Crystal	Symmetry	Case	Theory	Remark	Result
CuLaO3	Ama2	-	WC	doubtful: it includes the strain energy of another functional's geometry	formation energy -2.09 eV per atom
Ge4Si7C	P3m1	+0.75% biaxial strain in the (0001) plane	LDA	-	volume 19.0 Å³ per atom
Sn2Cr	P6222	(0001) in-plane biaxial strain of -0.75%	PBEsol	-	lattice constant a 5.196 Å; lattice constant c 7.448 Å; density 8.278 g/cm³; mean distance to the nearest neighbour 2.891 Å; shortest distance from Sn to its first shell of neighbours 2.891 Å; longest distance from Sn to its first shell of neighbours 3.078 Å
Ga3Ca4Ge	Pmm2	-	LAK	-	density of states within about 0.2 eV of the Fermi level 0.546 states/eV per atom
SnCdCu2SeTe3	Cm	-	PBEsol	-	density of states within about 0.2 eV of the Fermi level 0.068 states/eV per atom
In4NPAs2	P3m1	at 1 gigapascals	HSE06	-	density of states within about 0.2 eV of the Fermi level 0.048 states/eV per atom
CdMgSi2As4	I-4	-	MACE-MPA-0 (machine-learned potential)	-	elastic constant C44 34.98 GPa; Poisson's ratio (Hill average) 0.338; longitudinal speed of sound in a polycrystal 4.884 km/s; transverse speed of sound in a polycrystal 2.414 km/s; elastic Debye temperature 278.1 K
In2CuAgTe4	I-42m	-	PBEsol	-	reflectance at 589 nm 31.74 %; refractive index at 589 nm 3.180; extinction coefficient at 589 nm 1.078; refractive index at 193 nm 1.189; extinction coefficient at 193 nm 2.078
YNa2KCl6	R3	(0001) in-plane biaxial strain of +3%	LDA	-	volume 26.4 Å³ per atom
Pt2Nb3Hf3	Pmm2	-4.5% uniaxial deformation along [010]	PBEsol	-	calculated band gap 0.00 eV
Nb2CN	P-3m1	+1.5% biaxial strain in the (10-10) plane	r²SCAN	-	volume 11.2 Å³ per atom
Pd2Y2O5	P42/m	-	optB88-vdW	-	calculated band gap 1.29 eV
PtCo3Al4	P4/mmm	+0.75% uniaxial strain along [110]	r²SCAN	-	volume 12.1 Å³ per atom
Ag5ZrHf4	P4/mmm	-	PBEsol	-	calculated band gap 0.00 eV
La2Ba2O5	P21/c	+1.5% (001) biaxial strain, out-of-plane dimension fixed	r²SCAN	-	energy relative to the unstrained cell 4.004 meV/atom; mean in-plane stress, positive in tension 2.578 GPa
XeF2 (xenon difluoride)	I4/mmm	+0.75% uniaxial deformation along [001]	r2SCAN+rVV10	-	hole mass (harmonic mean over directions) 1.877 m_e